We ran r²SCAN0 on tetragonal GaAs [P42/mnm] (+2.4% biaxial strain in the (001) plane) and found that its theoretical band gap is 1.90 eV. As measured, unstrained GaAs (F-43m) has a band gap of 1.42 eV (300 K, bulk).